First-principles data

reaction 2 AlH3(N(CH3)3)(g) + MoO2Cl2(g) → Mo(s) + 2 AlCl(g) + N(CH3)3(g) + HCN(g) + 2 CO(g) + 7 H2(g) by CCSD(T) with measured sublimation enthalpies → Δ_rH(298 K) 4.77 eV
the reaction Rh(C2H4)2Cp(g) + 5/2 CH3OH(g) → Rh(s) + 2 C2H4(g) + 5/2 HCHO(g) + 5/2 C2H2(g) + 5/2 H2(g) by ωB97M-V with measured sublimation enthalpies (remark: this method missed its lab check) → Δ_rH(298 K) 7.01 eV
the reaction Ru(EtCp)(dmpd)(g) + 19 O2(g) → Ru(s) + 14 CO2(g) + 10 H2O(g), dmpd: 2,4-dimethylpentadienyl by ωB97M(2) with measured sublimation enthalpies (remark: the same calculation in ωB97M-V missed its lab check) → Δ_rH(298 K) -81.55 eV
reaction Ir(C2H4)2(acac)(g) + 3 NH3(g) → Ir(s) + 2 C2H4(g) + 3 HCN(g) + 2 CO(g) + 13/2 H2(g), acac: acetylacetonate by ωB97M-V with measured sublimation enthalpies (remark: this method missed its lab check) → Δ_rH(298 K) 7.28 eV
reaction RhH(PF3)4(g) + AlCl3(g) + H2(g) → RhAl(s) + 4 PF3(g) + 3 HCl(g) by ωB97M-V with measured sublimation enthalpies and rev-vdW-DF2's formation energy of the solid (remark: this method missed its lab check) → Δ_rH(298 K) 2.51 eV